Calculated properties

YPdGe₃ (P2/m, no. 10) / DFT-r2SCAN / CIELAB lightness L* 78 / redness (a*) 1 / CIELAB b* 1 / CIELAB chroma C* 1
MgIr₃B₂ (P6/mmm, no. 191) / DFT-r2SCAN / CIELAB lightness L* 73 / redness (a*) -2 / CIELAB b* -2 / CIELAB chroma C* 3
La2Rh5Ga4 (Fmmm) / DFT-r2SCAN / CIELAB lightness L* 78 / redness (a*) 2 / CIELAB b* 2 / CIELAB chroma C* 3
YRh2Ga (P4/mmm) / DFT-r2SCAN / CIELAB lightness L* 79 / redness (a*) -6 / CIELAB b* 2 / CIELAB chroma C* 7
Sc₄As₃P (Cmmm, no. 65) / DFT-r2SCAN / CIELAB lightness L* 70 / redness (a*) 0.00 / CIELAB b* 2 / CIELAB chroma C* 2
TiPd₆Zn₅ (P2/m, no. 10) / DFT-r2SCAN / CIELAB lightness L* 81 / redness (a*) 1 / CIELAB b* 2 / CIELAB chroma C* 2
ScTiPd4Al2 (P4/mmm) / DFT-r2SCAN / CIELAB lightness L* 74 / redness (a*) 1 / CIELAB b* 9 / CIELAB chroma C* 9
K2CoBr2Cl4 (C2/m) / r2SCAN+U+rVV10 / CIELAB lightness L* 34 / redness (a*) 1 / CIELAB b* -21 / CIELAB chroma C* 21
BaPtAuBi₂ (P2₁/m, no. 11) / r2SCAN+rVV10 / CIELAB lightness L* 74 / redness (a*) 1 / CIELAB b* 0.00 / CIELAB chroma C* 1
AgAu₂Zn₂ (C2/m, no. 12) / DFT-r2SCAN / CIELAB lightness L* 88 / redness (a*) 2 / CIELAB b* 4 / CIELAB chroma C* 5
LaY₂In (Immm, no. 71) / DFT-r2SCAN / CIELAB lightness L* 79 / redness (a*) 1 / CIELAB b* 2 / CIELAB chroma C* 2
AuHg₃Br (R3̄m, no. 166) / r2SCAN+rVV10 / CIELAB lightness L* 69 / redness (a*) -1 / CIELAB b* -9 / CIELAB chroma C* 9